[r²SCAN with half a core hole] a-InGaZnO4 at a low density of 4.75 g/cm³, O atom (neighbours Ga at 1.85 Å (which has 4 O), In at 2.13 Å (5 O), In at 2.14 Å (5 O)), pristine, quenched model 1, 1 eV broadening, energies calibrated against the measured ZnO peak (remark: such values missed their lab check; a learned potential made the glass): E_onset (O K-edge, σ = 0.25 Mb) = 531.57 eV, O K-edge absorption centroid position in the 528–548 eV window = 538.75 eV, E_peak (O K-edge XAS, peak 1 of 3) = 535.5 eV, O K-edge absorption peak energy (2nd of 3 peaks) = 538.5 eV, O K-edge absorption peak energy (3rd of 3 peaks) = 541.0 eV